Computed values

compound & symmetry & case & theory & result \\
\hline
KH3F4 & R-3c, #167 & - & r²SCAN+rVV10 & magnetization M 0.00 μB per atom \\
CePH & P63/mmc & - & HSE06 & calculated Eg^dir 0.83 eV \\
Na2HfPtSb2 & P-4m2, #115 & (001) slab & r²SCAN+rVV10 & vacuum work function 2.37 eV \\
NaAlGe3O8 & P1, #1 & - & r2SCAN & formation energy with respect to competing phases 12 meV/atom \\
SrRh2B2 & Fddd, #70 & - & r2SCAN & formation energy from the elements -0.65 eV/atom \\
LiBiCdCl6 & R3, #146 & - & r²SCAN+rVV10 & volume 25.1 Å3/atom \\
RaSeS & C2/m, #12 & - & r²SCAN+rVV10 & D_calc 5.90 g cm⁻³; E_coh 4.04 eV/atom \\
electron-doped Br/Ge2/CH3 (2.2e13 cm⁻², strain −2.5%) & - & - & LDA (rigid bands) & electric-field-induced change in Eg 18 meV; V_gate 1.48 V; capacitive equivalent oxide thickness (CET) 1.50 nm \\